Crystal & System & Theory & Remark & TS Si···H distance (bond cleavage) [Å] & TS imaginary mode frequency with a frozen slab (absolute value) [cm⁻¹] & Transition-state net Bader charge of the adsorbate [e] & ZPE correction to the forward barrier [eV] \\
\hline
the reaction SiHCl3* → SiCl3* + H* on Si-terminated TaSi2(10-12) precovered with 7.9 Cl per nm² & 1.53 nm² cell & rev-vdW-DF2 & the surface itself rearranges; counts from the reactant's rearranged layer; the top may be too high, as its layer is in a higher form than the reactant's; may include a further rebuilding of the surface & 1.66 & 290 & -0.22 & -0.10 \\
Si$_3$H$_8$* dissociation into SiH$_3$SiH$_2$SiH$_2$* and H* on Si-terminated Mo$_3$Si(110) with 17.0 preadsorbed O atoms per nm² & surface cell area 1.35 nm² & rev-vdW-DF2 & the layer has a lower arrangement that the search missed; the surface itself rearranges; counts from the reactant's rearranged layer; the top may be too high, as its layer is in a higher form than the reactant's; the search may have missed a lower arrangement of the layer; may include a further rebuilding of the surface; a lower path, on which other bonds change too, may exist & 1.98 & 28 & 0.03 & -0.08 \\